Simulation summary

[GGA-PBE] Ga2Al3P3As2 (space group Imm2), (100) surface, 5.9 Å film: electron affinity = 4.99 eV
[revPBE] β-zirconium monosilicide (space group Cmcm), neutral vacancy on the Si sublattice, supercell of 24 atoms, under silicon-rich conditions (remark: doubtful: it includes the strain energy of another functional's geometry): formation energy = 2.64 eV
[GGA-PBE] Mo2Fe, thin (001)-oriented layer, ~13 Å slab cut parallel to the {110} planes of the cubic parent structure: net magnetic moment = 0.74 μB/atom
[PET-OMat-S (machine-learned potential)] PtNiCuZn (space group Pmm2), (1 1 0) surface plane, 4.3 Å thick film: surface energy = 1.33 J/m2
[GGA-PBE] Fe2P (diiron phosphide) (space group P4/nmm), substitutional Mn impurity at the Fe site (13-fold site), x_Mn = 6.25%: density of states within about 0.4 eV of the Fermi level = 0.955 states/eV per atom, spin polarisation near the Fermi level = -53.74 %, net spin moment of the cell = 23.18 μB, largest spin moment on one atom = 2.322 μB
[PW91] Li2AuNiO4 (space group I-4m2): formation energy = -0.99 eV/atom
[GGA-PBEsol] AgO (silver monoxide), thin (101)-oriented layer, ca. 8 Å thick: work function = 5.53 eV
[GGA-PBEsol] VCr2SeSTe4, neutral Te antisite on the Cr site (6-fold site) in a sheet, simulation box of 27 atoms (remark: not the ground state; doubtful): density of states within about 0.4 eV of the Fermi level = 0.542 states/eV per atom, spin polarisation near the Fermi level = 4.90 %, net spin moment of the cell = 4.968 μB, largest spin moment on one atom = 1.633 μB
[PBE+D3(BJ)] CsBSe3 (space group P2_1/c), (0 0 1) surface plane, 6.1 Å thick film: ionization energy = 4.35 eV
[GGA-PBE] orthorhombic magnesium silicon nitride (space group Pna2_1), (0 1 0) surface plane, 6.5 Å thick film: surface energy = 1.89 J/m2
[GGA-PBE] Mg2Pb (space group Fm-3m), (111) surface, 15.9 Å film: surface energy = 0.38 J/m2
[DFT-LDA] Ru3Co (space group C2/m), (001) surface, 13.7 Å film (remark: doubtful): work function = 4.93 eV